Formula	Symmetry	Theory	Remark	Formation energy from the elements [eV/atom]	experimental value
trigonal potassium germanium fluoride	-	WC	doubtful: it includes the strain energy of another functional's geometry	-2.74	formation enthalpy = -2603 kJ/mol (298 K)
Ir2AuZn3	P4/mmm	r2SCAN	-	-0.22	-